Calculated properties

Within r2SCAN+U, In2CrO3 [P21/c] is found to have a magnetic moment per atom of 0.00 μB/atom.

Within r2SCAN, AuSeTl [#63] is found to have a computed E_g of 0.74 eV.